Simulation summary

With ωB97M-V//ωB97X-D3(BJ), we obtain for the gas-phase dissociation VCp(OH) → VCp + OH (remark: not checked against measurements) a BDE at 0 K of 5.47 eV.
Calculations on carbon diffusing interstitially in Os [P6₃/mmc] (in the fastest direction, along [001], under 1 bar each of CH4 and H2, as if the solution stayed dilute and no compound formed) with RPBE + harmonic transition-state theory on rescaled r²SCAN geometries and vibrations (remark: the same calculation in r2SCAN missed its lab check on diffusivities) yield a base-10 logarithm of the permeability in atoms per meter per second at 100 °C of -44.8, a base-10 logarithm of the permeability in atoms per meter per second at 400 °C of -12.6 and a base-10 logarithm of the permeability in atoms per meter per second at 800 °C of 2.6.
With r2SCAN, we obtain for a Ga atom (bonded to 5 O; 3.51 Å from the defect) at an O vacancy holding one H (charge +1; as H on metal; the missing O was bonded to 3 Ga; nearest metals Ga at 1.9 Å, Ga at 2.0 Å, Ga at 2.3 Å, Ga at 3.4 Å and Ga at 3.4 Å) in amorphous gallium zinc oxide with an atomic Ga:Zn ratio of 5:1 (remark: not checked against measurements; a learned potential made the glass; without the cell's charged background, about 0.2 eV higher per unit of positive charge; with the core hole its sign may differ) an initial-state gallium 1s core-electron binding energy minus its mean value in the film without defects of 0.15 eV and an initial-state ΔBE(Ga 1s) vs. the same atom without the defect of 0.09 eV.
With HSE06 at r²SCAN's lattice, we obtain for the Cd_Ga–N_P pair in GaP (charge -1, C3v symmetry, local vibrational mode: the highest of 2, 2-fold degenerate) a harmonic mode frequency ω (64-site supercell, Brillouin zone sampled at one point) of 554 1/cm.
Calculations on the reaction CH2N* → HCN* + H* on Al-terminated NiAl(100) with r²SCAN+rVV10//rev-vdW-DF2 (remark: the same calculation in rev-vdW-DF2 missed its lab check; the barrier may be too low, as DFT didn't follow the whole path) yield an activation energy from the adsorbed reactant of 0.67 eV.
With r²SCAN+rVV10//rev-vdW-DF2, we obtain for the reaction MoH2Cp2* → MoH2(cyclo[CCHCHCHCH])(Cp)* + H* on Si-terminated tetragonal MoSi2(112) precovered with 7.3 H per nm² (1.65 nm² cell) (remark: the same calculation in rev-vdW-DF2 missed its lab check on clean surfaces' barriers; the clean surface's value is doubtful) a transition-state energy relative to that on the clean surface, both referenced to the gas phase of -0.23 eV.
With HSE06+D3(BJ)//r²SCAN+rVV10, we obtain for a single Ru adatom on monolayer h-BN under 1.5% of biaxial tension (remark: the same calculation in r2SCAN+rVV10 missed its lab check on metal adatoms) an adatom binding energy relative to the free atom (negative = bound) of -0.896 eV.
Calculations on monolayer GaInS₂Se in the α-In₂Se₃ structure (bottom to top: S-Ga-Se-In-S) (the polar form is the one with its fourfold metal below, in a form with the polarity reversed, on its own relaxed lattice) with LDA (remark: not checked against measurements) yield a total energy minus that of the polar structure of 302.28 meV per 5-atom cell.